{"formula": "tetragonal Sr8Bi4OF2", "sg": "#139", "xc": "HSE", "calculated electronic band gap [eV]": 1.44}
{"formula": "KSnF3", "sg": "Pnma", "xc": "r²SCAN", "calculated electronic band gap [eV]": 4.27}
{"formula": "Bi3AsTe3", "sg": "P21/m", "xc": "HSE", "remark": "without spin-orbit coupling", "calculated electronic band gap [eV]": 0.38}
{"formula": "tetragonal VMoO5", "sg": "#129", "xc": "HSE", "calculated electronic band gap [eV]": 3.31, "experimental value": "VMoO5 (P4/n): optical gap = 0.9 eV (direct allowed plot, lower of two edges, photoacoustic spectroscopy)"}
{"formula": "tetragonal HgCd2S3", "sg": "#119", "xc": "HSE", "calculated electronic band gap [eV]": 1.50}
{"formula": "monoclinic BeCdAs4", "sg": "#7", "xc": "HSE", "calculated electronic band gap [eV]": 1.31}
{"formula": "KNbTe2", "sg": "P31m", "xc": "HSE", "calculated electronic band gap [eV]": 1.04}
{"formula": "monoclinic Se8S", "sg": "#13", "xc": "HSE", "calculated electronic band gap [eV]": 1.56}